Calculated properties

Crystal & Space group & System & Theory & Remark & Net spin on all the Hf atoms [electrons] & Net spin on all the O atoms [electrons] & Net spin on all the P atoms [electrons] \\
\hline
monoclinic HfO2 & P21/c & P_{O}, net charge 0, electron spin 1/2, host O site with 3 bonds to Hf averaging 2.08 Å, symmetry close to C1 & DFT-HSE06 & this charge is never the stable one & 0.09 & 0.29 & 0.62 \\